Rb3LaCl6 (R-3, rhombohedral); WC; G_VRH 4.60 GPa; E_VRH 12.52 GPa; elastic constant C11 26.15 GPa; elastic constant C12 16.20 GPa; elastic constant C13 10.82 GPa
CuGeF6 (P-1, triclinic); SevenNet-0 (machine-learned potential); G_VRH 19.15 GPa; E_VRH 45.98 GPa; Poisson's ratio (Hill) 0.200; longitudinal sound velocity vl (polycrystalline) 3.536 km/s; polycrystalline transverse sound velocity 2.165 km/s; elastic Debye temperature θD 304.9 K
Sc3InYN5 (Imm2, orthorhombic); PET-OMAD-S (machine-learned potential); G_VRH 123.7 GPa; E_VRH 303.5 GPa; Poisson's ratio (Hill) 0.226; longitudinal sound velocity vl (polycrystalline) 7.888 km/s; polycrystalline transverse sound velocity 4.691 km/s; elastic Debye temperature θD 674.2 K
Hf2TaWC4 (I4/mmm, tetragonal); PET-OMat-S (machine-learned potential); G_VRH 196.4 GPa; E_VRH 478.2 GPa; elastic constant C11 591.3 GPa; elastic constant C12 128.2 GPa; elastic constant C13 121.8 GPa; elastic constant C33 613.8 GPa
Mg2Ni4AsP3 (Amm2, orthorhombic); PET-OMat-S (machine-learned potential); G_VRH 28.33 GPa; E_VRH 78.89 GPa; highest Γ-point phonon frequency of the simulation cell 474.3 cm-1; Poisson's ratio (Hill) 0.392; longitudinal sound velocity vl (polycrystalline) 5.462 km/s; polycrystalline transverse sound velocity 2.301 km/s
In4GaP4As (Imm2, orthorhombic); PET-OMat-S (machine-learned potential); G_VRH 32.34 GPa; E_VRH 81.99 GPa; Poisson's ratio (Hill) 0.268; empirical-model Hv 4.884 GPa; longitudinal sound velocity vl (polycrystalline) 4.669 km/s; polycrystalline transverse sound velocity 2.631 km/s
HfTiSe4 (P21, monoclinic); DFT-PBEsol; G_VRH 29.91 GPa; E_VRH 75.76 GPa; highest Γ-point phonon frequency of the simulation cell 267.0 cm-1; E_mix (ref. HfSe2 and TiSe2, both P21/c) 11.39 meV per atom; Poisson's ratio (Hill) 0.266; longitudinal sound velocity vl (polycrystalline) 3.641 km/s
SrGaN (P4/nmm); MACE-MPA-0 (machine-learned potential); G_VRH 23.72 GPa; E_VRH 61.88 GPa; elastic constant C11 87.04 GPa; elastic constant C12 30.40 GPa; elastic constant C13 27.07 GPa; elastic constant C33 138.7 GPa
Hf2NbV5S12 (P1); DFT-PBEsol; G_VRH 40.03 GPa; E_VRH 98.56 GPa; highest Γ-point phonon frequency of the simulation cell 435.9 cm-1; E_mix (ref. HfNb3S6 and HfV3S6, both R-3) 4.281 meV per atom; Poisson's ratio (Hill) 0.231; longitudinal sound velocity vl (polycrystalline) 4.862 km/s
HfTi2C2N (P3m1); PET-OMat-S (machine-learned potential); G_VRH 169.3 GPa; E_VRH 413.4 GPa; elastic constant C11 471.2 GPa; elastic constant C12 138.7 GPa; elastic constant C13 135.0 GPa; elastic constant C33 462.2 GPa
In5As4Sb (I-4m2); DFT (r2SCAN); G_VRH 26.91 GPa; E_VRH 69.25 GPa; elastic constant C11 95.73 GPa; elastic constant C12 24.87 GPa; elastic constant C13 42.20 GPa; elastic constant C33 77.09 GPa
rock-salt strontium sulphide (Fm-3m, cubic); DFT-PBEsol; G_VRH 34.63 GPa; E_VRH 85.39 GPa; elastic constant C11 123.1 GPa; elastic constant C12 18.38 GPa; elastic constant C44 26.11 GPa; highest Γ-point phonon frequency of the simulation cell 217.7 cm-1
ThTeF2 (Pmmn, orthorhombic); SevenNet-0+D3(BJ) (machine-learned potential); G_VRH 30.02 GPa; E_VRH 80.71 GPa; Poisson's ratio (Hill) 0.344; longitudinal sound velocity vl (polycrystalline) 3.839 km/s; polycrystalline transverse sound velocity 1.872 km/s; elastic Debye temperature θD 233.5 K
Mo2Co (I4/mcm, tetragonal); PET-OMat-S (machine-learned potential); G_VRH 92.59 GPa; E_VRH 246.5 GPa; elastic constant C11 351.7 GPa; elastic constant C12 201.4 GPa; elastic constant C13 177.6 GPa; elastic constant C33 369.4 GPa
TiAs2S6 (R3); PET-OMAD-S+D3(BJ) (machine-learned potential); G_VRH 16.06 GPa; E_VRH 36.14 GPa; elastic constant C11 45.40 GPa; elastic constant C12 8.26 GPa; elastic constant C13 -0.21 GPa; elastic constant C33 39.67 GPa
Sc2InGaN4 (R-3m, rhombohedral); PET-OMAD-S (machine-learned potential); G_VRH 88.26 GPa; E_VRH 230.4 GPa; elastic constant C11 361.8 GPa; elastic constant C12 140.6 GPa; elastic constant C13 100.3 GPa; elastic constant C33 368.0 GPa